Calculated properties

Q: What does transition-state theory on r²SCAN+rVV10 give for the reaction O-H* + Hf(NMe2)4 → O-Hf(NMe2)3* + HNMe2 (Hf(NMe2)4 = tetrakis(dimethylamido)hafnium) at a full inhibitor layer of 1,3-dimethylimidazol-2-ylidene (bound by IMe + H* → C5H9N2*; 0.7 per nm²) on a-SiO2 with a surface OH coverage of 4.1 per nm² (in-plane cell area 1.45 nm², pressure of the gas 10 Pa) (remark: not checked against measurements; from a constrained structure, not a true saddle; one patch of a glass that a learned potential made; the slab has a lower form; with estimated vibrations)?
A: The Ea(from adsorbed state, 250 °C) in the Arrhenius rate law is 0.55 eV, the log10 of the prefactor of the reaction from the adsorbed state in s⁻¹ at 250 °C is 13.1, the log10 of the rate constant from the adsorbed state in s⁻¹ at 250 °C is 7.8, the log10 of the backward rate constant (s⁻¹) at 250 °C is -0.6 and the log10 of the reactive sticking coefficient at 250 °C is -1.9.

Task: estimate the ωB97M-V//ωB97X-D3(BJ) result for RhFCl⁻(g) → RhCl⁻(g) + F(g) (remark: not checked against measurements; spin-contaminated).
Answer: dissociation energy at 0 K 5.35 eV

Task: estimate the r²SCAN on r²SCAN+rVV10 geometries result for a surface O atom (bonded to 2 H and Hf; donating an H bond to Br; 0.4 Å above the adsorbate-free surface's top heavy atom) beside reacted HBr (split into Br (on Hf) and H (on O)) on hydroxylated monoclinic HfO2(-111), with 2.3 terminal OH and 2.3 bridging OH per nm² (coverage 0.76 per nm²) (remark: other products may be lower).
Answer: Bader charge on O in the ground state -1.32 e and O Bader charge (core-hole state, incl. hole charge) -0.92 e

Q: What does r²SCAN+rVV10 give for the reaction AsH3(g) → AsH2* + H* (dissociative adsorption; AsH2 goes to the Si atom and H to the Ge atom) at two neighbouring rebonded atoms at a step's foot (bare Si and bare Ge) on otherwise H-covered Si(001)-2×1 with rebonded SB steps (4.73 nm² cell) (remark: this method missed its lab check on barriers)?
A: The Ea (relative to the adsorbed state) is 0.05 eV, the transition-state energy relative to the separated reactants is -0.82 eV and the reverse activation energy is 1.59 eV.

Q: What does rev-vdW-DF2 give for SiOH adsorbed on Mo(321)?
A: The shortest interfacial O–Mo bond, adsorbate O to surface Mo is 2.35 Å, the shortest interfacial Si–Mo bond, adsorbate Si to surface Mo is 2.44 Å, the d_O–H of the adsorbed species is 0.98 Å and the d_O–Si of the adsorbed species is 1.76 Å.

Task: estimate the transition-state theory on rev-vdW-DF2//r²SCAN+rVV10 result for 3-hexyne adsorbed on bare C54 TiSi2(001) surface (in-plane cell area 1.57 nm², pressure of the gas 10 Pa) (remark: not checked against measurements; the adsorbed molecule has a nearly broken bond; the slab has a lower form).
Answer: log10 θeq of the intact molecule at 250 °C, neglecting reactions 0.0

Q: What does r2SCAN give for an O vacancy near the interface of SiO2 on Si0.75Ge0.25(001) strained to Si (0.7 Å into the amorphous SiO2 from interface 2, at a site bonded to 2 Si, Fermi level at the VBM of Si0.75Ge0.25, against O2 molecules) (remark: one site in one model; not checked against measurements)?
A: The formation energy of the +2 charge state is 8.19 eV, the formation energy of the +1 charge state is 7.73 eV and the formation energy of the 0 charge state is 5.72 eV.

Task: estimate the DD-PBE0 on HSE06 geometries result for an Al substitutional on Sn in rutile SnO2 (charge 0, spin 1/2, about C2v symmetry, nucleus: Al with 6 O at 1.85 to 2.12 Å, part of the defect, 2.12 Å from the atom with the most spin).
Answer: ²⁷Al nuclear quadrupole coupling constant (NQCC) -3.32 MHz and Voronoi spin population of the atom -0.007 electrons

Task: estimate the r2SCAN result for O on P's site in zinc-blende GaP [F-43m] (in its lowest form at each charge) (remark: not checked against measurements).
Answer: defect relaxation volume for q = 0 -12.4 Å3, dE_f/dε for biaxial strain in the (001) plane, tension positive, q = 0 78 meV/%, dE_f/dε for uniaxial stress ∥ [110] (ε > 0 in tension, q = 0, min. over orientations) 3 meV/% and strain derivative of the defect formation energy for uniaxial stress along [110] (tensile strain positive), charge state 0, maximum over defect orientations 74 meV/%

Task: estimate the HSE06 on r²SCAN geometries result for a Ga atom (bonded to 5 O; 2.91 Å from the defect) at interstitial H (charge +1; as a hydroxyl; nearest metals Zn at 2.4 Å, Zn at 2.5 Å, In at 2.6 Å, Ga at 2.9 Å and In at 3.0 Å) in non-crystalline InGaZnO4 formed by cooling at 3 kelvin per picosecond (remark: such values missed their lab check; a learned potential made the glass; includes a lasting rearrangement of the glass).
Answer: NQCC C_Q for Ga-71 -22.4 MHz

Q: What does ωB97M-V//ωB97X-D3(BJ) give for the process e⁻ + Pd(PF3)3 → Pd(PF3)2 + PF3⁻ (dissociative attachment, gas phase) (remark: not checked against measurements)?
A: The thermochemical threshold at 0 K is 1.32 eV.

Q: What does harmonic transition-state theory on optB88-vdW//rev-vdW-DF2 give for the surface step Ir(CH2CHCH2)(CO)3* + H* → Ir(CO)3* + CH3CHCH2* on the (211) face of iridium (remark: the same calculation in rev-vdW-DF2 missed its lab check on barriers; a lower minimum lies just before the saddle; only an estimate, as no saddle converged)?
A: The log10 of the site-normalized forward rate constant in s⁻¹ at unit coverages, 200 °C is 8.5, the log10 of the site-normalized forward rate constant in s⁻¹ at unit coverages, 300 °C is 9.6 and the log10 of the site-normalized forward rate constant in s⁻¹ at unit coverages, 400 °C is 10.3.

Q: What does HSE06 on r²SCAN+rVV10 geometries give for Al0.75Sc0.25N in the flat-layer P6_3/mmc-type hexagonal structure (planarity imposed), 8.33% of cation sites occupied by Ga (+1% biaxial strain relative to the wurtzite phase's (0001) plane, one Al32Sc12Ga4N48 SQS cell) (remark: not checked against measurements)?
A: The valence band maximum relative to that of the wurtzite film, aligned at the anions is 1.29 eV and the CBM relative to the wurtzite film's CBM (anion-aligned) is -0.40 eV.

Task: estimate the r2SCAN result for P-for-Si substitution at the Si-terminated CoSi2(111)/N-terminated TaN(0001) (WC-type) CSL interface (Γ = 1/0.86 atoms/nm², 7:12 interface supercell, twisted by 10.9°, TaN lattice strained -2.2% and -2.2%) (remark: this method missed its lab check; an idealized interface, with no sites tried inside the TaN; a lower structure may exist; the clean interface may be only metastable; the conductor would break within itself first; the fracture surfaces are metastable).
Answer: change in Griffith work of interfacial separation per solute atom (Rice-Wang, negative if embrittling), solute on the CoSi2 fracture surface -0.64 eV and change in work of separation per unit area, solute on the CoSi2 fracture surface -0.12 J m⁻²

Q: What does rev-vdW-DF2 give for the reaction SiClOC(CH3)(CHC(CH3)(O))* → SiOC(CH3)(CHC(CH3)(O))* + Cl* on Ni/Si-terminated NiSi(010) (axes b < a < c) (remark: this method missed its lab check)?
A: The activation energy (Ea) relative to the adsorbed reactant state is 0.75 eV.

Q: What does HISS give for interstitial H near the interface of amorphous Al2O3 on amorphous InGaZnO4 (4.5 Å into the amorphous InGaZnO4 from interface 1, bonded to 1 O at charge +1, bonded to 1 Ga at charge -1) (remark: one site in one model; shallow levels aren't counted; its depth differs with its charge)?
A: The charge state stable throughout the band gap of amorphous InGaZnO4 is 1 e.

Task: estimate the RPBE//rev-vdW-DF2 result for CHCC* → CH* + C2* on Ru(10-15).
Answer: activation energy (Ea) relative to the adsorbed reactant state 1.18 eV

Q: What does r²SCAN on r²SCAN+rVV10 geometries give for an N atom (bonded to 2 H and C, and to Rh of the surface) of intact adsorbed MeNH2 on uncovered (111) face of rhodium (1.01 nm⁻² coverage)?
A: The Bader charge on N in the ground state is -1.13 e, the N Bader charge (core-hole state, incl. hole charge) is -1.26 e and the core-hole-induced increase in the adsorbate's Bader electron count (overestimates CT) is 0.48.

Task: estimate the B3LYP-D4/C-PCM with no outer waters result for [La(C4H4O6)(H2O)7]⁺(aq) (capped square antiprismatic, singlet, ligand bound by 2 carboxyl O, protonated at alcohol O ×2; ligand, in any protonation state: L-tartrate).
Answer: min. La–O bond length (ligand carboxyl O) 2.561 Å, longest bond distance between La and a carboxyl O of the ligand 2.614 Å, shortest La–O(water) distance 2.658 Å and longest La–O(aqua) distance 2.694 Å

Q: What does optB88-vdW//rev-vdW-DF2 give for surface decomposition of SiBrCl* to SiCl* + Br* on the Si termination of NbSi2(10-12) (remark: the same calculation in rev-vdW-DF2 missed its lab check; the saddle has no imaginary mode on a rigid slab; the surface itself rearranges)?
A: The activation energy (Ea) relative to the adsorbed reactant state is 0.09 eV.

Task: estimate the r²SCAN+rVV10 result for polar orthorhombic (Pca21) ZrO2 with Ca on 3.12% of the cation sites and compensating vacancies on 1.56% of the O sites (Zr31CaO63 SQS (one configuration), (001) film, in-plane strain -2% biaxial, single domain, long axis labelled 1, polarization axis labelled 3 with its sense taken from the fluorite parent) (remark: not checked against measurements; functionals disagree widely).
Answer: clamped-film piezoelectric coefficient d33,f along the film normal -2.21 pm/V

Task: estimate the PW6B95-D3(BJ)//ωB97X-D3(BJ) result for the reactant-side complex (gas-phase ligand exchange, SiH3N(CH3)2 + BH3 → SiH4 + BH2N(CH3)2) (2S+1 = 1) (remark: not checked against measurements).
Answer: enthalpy at 298 K with respect to the infinitely separated reactants -129.9 kJ mol⁻¹

Q: What does r²SCAN+rVV10 give for the reaction BH3(g) → BH2* + H* (dissociative adsorption) at the two atoms of one dimer (bare Si and bare Si) on adsorbate-free Si(001)-2×1 with one Ga atom on the nearest crystallographically similar top site not bonded to the site (2.36 nm² supercell)?
A: The d(B–Si) at the TS (bond formed) is 1.97 Å, the d(H–Si) at the TS (bond formed) is 1.52 Å, the transition-state interatomic distance of the B–H bond broken in the reaction is 1.91 Å and the νi(TS), lower bound is 295 cm-1.

Task: estimate the r²SCAN+rVV10 result for an SnS-type monolayer of GeSe (at +4% strain along the armchair axis with the other axis held, relaxed from a polar start) (remark: not checked against measurements).
Answer: armchair-direction cell parameter 4.800 Å, zigzag lattice parameter azz 3.772 Å, separation of the two outermost atomic planes 2.60 Å, in-plane polar displacement of the cations along the armchair (AC) direction 0.672 Å, in-plane polarization P_2D 509 pC/m and effective charge from the dipole moment per metal atom divided by its polar displacement 4.3 e

Q: What does TASK on r²SCAN geometries give for P63mc 4H-SiC with 1.56% substitution of C by N (7.6×10²⁰ cm⁻³) (ordered array of neutral impurities on quasi-cubic (k) sites, 4 nearest-neighbor Si, pure host's r2SCAN lattice, local symmetry 3m, spin-orbit coupling neglected) (remark: not checked against measurements; another form is close in energy, and other methods may prefer it)?
A: The Fermi level position above the CBM (pristine host, same electron density, compensating jellium) is 0.337 eV.

Task: estimate the harmonic transition-state theory on optB88-vdW//rev-vdW-DF2 result for dissociation of adsorbed SiIOC(CH3)(CHC(CH3)(O)) into adsorbed SiOC(CH3)(CHC(CH3)(O)) and an adsorbed I atom on the Co/Si-terminated (100) surface of CoSi (remark: the same calculation in rev-vdW-DF2 missed its lab check on barriers).
Answer: lg(k_rev/s⁻¹) at 300 °C, site-normalised, unit coverages 8.7

Task: estimate the rev-vdW-DF2 result for solid Sr(C14H23)2(thf) (C14H23 has SMILES CC(C)c1cc(C(C)C)c(C(C)C)[cH-]1) (molecular crystal, space group C2/c, Z = 2 in the primitive cell) (remark: this method missed its lab check on differences between like compounds; this functional's sublimation energies depend on the pseudopotentials).
Answer: magnitude of the static lattice energy (vibrations neglected) 183.4 kJ mol⁻¹, estimated sublimation enthalpy ΔH_sub at 298 K (static ΔE_sub − 2RT) 178.4 kJ mol⁻¹, intermolecular cohesive energy (molecules fixed in their crystal conformation) 191.5 kJ mol⁻¹ and molecular relaxation energy (gas-phase minimum minus isolated molecule at its crystal geometry) -8.1 kJ mol⁻¹

Task: estimate the rev-vdW-DF2 result for the band of the antisymmetric Pt-O stretch of O bonded to three Pt (8 modes per cell) on Pt(111), with a quarter layer of O in fcc hollows (2×2) (1.1 nm² surface cell) (remark: such values missed their lab check in r2SCAN+rVV10).
Answer: ω_harm (intensity-weighted mean) 397 cm-1

Q: What does binary-encounter-Bethe (BEB) theory on Hartree-Fock orbitals with an ωB97M-V threshold give for gaseous NbMe (name: methylniobium) (remark: not checked against measurements; Hartree-Fock's electronic state may differ from DFT's)?
A: The rate coefficient for ionization by electron impact (Maxwell–Boltzmann distribution, k_BT_e = 2 eV) is 1.4e-15 m³/s, the rate coefficient for ionization by electron impact (Maxwell–Boltzmann distribution, k_BT_e = 3 eV) is 6.6e-15 m³/s, the rate coefficient for ionization by electron impact (Maxwell–Boltzmann distribution, k_BT_e = 5 eV) is 2.7e-14 m³/s and the rate coefficient for ionization by electron impact (Maxwell–Boltzmann distribution, k_BT_e = 10 eV) is 9.7e-14 m³/s.

Task: estimate the BEEF-vdW on rescaled rev-vdW-DF2 geometries result for substitutional In at the Al site 2.7 Å below the Al-terminated γ-TiAl(110) surface (Miller indices refer to the four-atom cell) (remark: the same calculation in rev-vdW-DF2 missed its lab check on pure metals).
Answer: E_subst for In replacing Al, with μ(In) = E(InH3, gas) − (3/2)E(H2, gas) and μ(Al) = E(solid Al) per atom -1.23 eV and E_segr from a like site at 5.5 Å depth to this site (negative if exothermic) -0.02 eV

Q: What does PBE0-D3(BJ)/SMD//B3LYP-D4 give for the transformation of Si(CH3)(OSiH3)3 plus NH3 into Si(CH3)(NH2)(OSiH3)2 plus SiH3(OH) under aqueous conditions (undissociated species, c = 1 mol/L, pure H2O as implicit solvent only) (remark: checked against only a few measurements)?
A: The ΔG_rxn at 25 °C is 53.8 kJ mol⁻¹.

Q: What does HSEsol give for a pair made of a Ge vacancy defect and a F substitutional on O in argutite (GeO2) (global-minimum configuration found for each charge state) (remark: not checked against measurements)?
A: The algebraically smallest eigenvalue of Pij, the elastic dipole tensor, in the -3 charge state with EF at the valence-band edge (positive if the crystal expands) is 4.5 eV, the second-largest principal value of the elastic dipole tensor Pij at q = -3 with the Fermi level at the valence band edge (positive sign for expansion) is 13.4 eV and the highest principal component of the elastic dipole tensor, P_max (charge state -3, Fermi level at the valence band maximum, positive for expansion of the host) is 13.9 eV.